First-principles data

We ran HSE06 ΔSCF on r²SCAN+rVV10 geometries on a surface O atom (bonded to H and Hf, and to Hf of the adsorbate; 0.1 Å above the adsorbate-free surface's top heavy atom) beside the adsorbed product of the step O-HfCl3* + H2O → O-HfCl2(OH)* + HCl (earlier: HfCl4 binds at O-H and loses Cl as HCl) on hydroxylated monoclinic HfO2(-111), with 2.3 terminal OH and 2.3 bridging OH per nm² (coverage 0.76 per nm²) (remark: its lab check passed, but had no case like this; the product may have lower forms) and found that its O 1s binding energy (referenced to the vacuum level of the adsorbate-free surface, calibrated to one measured line) is 537.23 eV and its O 1s core-level shift with respect to the substrate line is 2.03 eV.
When a surface O atom (bonded to 2 Al, and to Si of the adsorbate; 0.1 Å above the adsorbate-free surface's top heavy atom; one of 2 alike) beside the adsorbed product of the step O-H* + O-SiMe2(NMe2)* → (O)2SiMe2* + HNMe2 (earlier: SiMe2(NMe2)2 binds at O-H and loses NMe2 as HNMe2) on hydroxylated α-Al2O3 (0001) facet with bridge-bonded OH at a surface concentration of 15.3/nm² (adsorbed at an areal density of 0.73/nm²) is calculated with HSE06 ΔSCF on r²SCAN+rVV10 geometries (remark: its lab check passed, but had no case like this; the product may have lower forms), the O 1s binding energy (referenced to the vacuum level of the adsorbate-free surface, calibrated to one measured line) is 534.63 eV and the O 1s core-level shift with respect to the substrate line is 0.47 eV.
When a surface O atom (bonded to Si, and to C of the adsorbate; accepting an H bond from O; 0.4 Å below the adsorbate-free surface's top heavy atom) beside reacted CH2 (turned into CH3 (with H from the slab, on O)) on amorphous SiO2 surface at a coverage of 4.1 OH per nm² (adsorbed at an areal density of 0.69/nm²) is calculated with r²SCAN ΔSCF on r²SCAN+rVV10 geometries (remark: its lab check passed, but had no case like this; one small patch, and a learned potential made the glass; the surface is metastable, as it has a lower form; other products may be lower), the O 1s binding energy (referenced to the vacuum level of the adsorbate-free surface, calibrated to one measured line) is 538.64 eV, the O 1s core-level shift with respect to the substrate line is 0.44 eV, the ΔBE_initial(O 1s) vs. substrate peak is 0.23 eV and the core-hole screening contribution to the O 1s BE shift relative to the substrate signal is 0.21 eV.